First-principles data

We ran ωB97M-V//r²SCAN+rVV10 on SiMe3(NHSiMe3) adsorbed on Si(100)-(2×1), with one NH2 and one H on each dimer, and every NH2 on the same side of the row (coverage 0.85 per nm², intact) (remark: not checked against measurements) and found that its energy of adsorption, negative when adsorption is favorable is -0.70 eV.
We ran transition-state theory on r²SCAN-D4//PBE0-D3(BJ) on the gas-phase reaction SiMe2(OMe)2 + NH3 → SiMe(NH2)(OMe)2 + CH4 (remark: not checked against measurements; the barrier from the reactants' complex may be much higher) and found that its log10 of the pseudo-first-order rate coefficient (s⁻¹) at 200 °C under 100 Pa of the co-reactant is -19.0, its log10 of the pseudo-first-order rate coefficient (s⁻¹) at 300 °C under 100 Pa of the co-reactant is -15.2 and its log10 of the pseudo-first-order rate coefficient (s⁻¹) at 400 °C under 100 Pa of the co-reactant is -12.6.
We ran unimolecular rate theory on CCSD(T)//PBE0-D3(BJ) on gaseous Al(CH3CH(CH2)CH3)F2 (10 Pa in 100 Pa of N2) (remark: the same calculation in ωB97M-V missed its lab check on main-group rates; faster routes may be missing) and found that its log10(k_tot/s⁻¹) for one-step unimolecular decomposition at 100 °C is -9.7, its log10(k_tot/s⁻¹) for one-step unimolecular decomposition at 200 °C is -4.8, its log10(k_tot/s⁻¹) for one-step unimolecular decomposition at 300 °C is -1.6, its log10(k_tot/s⁻¹) for one-step unimolecular decomposition at 400 °C is 0.7 and its onset temperature of one-step unimolecular decomposition, criterion k_tot = 0.01 s⁻¹ is 285 °C.
We ran rev-vdW-DF2 on AlH3F on Ir(111) (remark: a bond is so stretched that an adsorbate may be little more than its pieces) and found that its q_Bader(ads) is 0.91 e, its ΔΦ_ads at an area of 1.03 nm² per adsorbate is 0.10 eV and its highest harmonic vibrational frequency of the adsorbate is 1997 cm-1.